Calculated properties

| formula | space group | theory | result |
|---|---|---|---|
| YbAmO4 | R-3m | r2SCAN | number of electrons in occupied 5f states per Am atom 5.8; occupied Am 5f band center relative to the Fermi level -1.81 eV; number of electrons in occupied 2p states per O atom 4.7; occupied O 2p band center relative to the Fermi level -3.06 eV |
| Au2BiTe | R-3m | r2SCAN+rVV10 | real permittivity ε′ at 633 nm -19; dielectric loss factor ε″ at 633 nm wavelength 20 |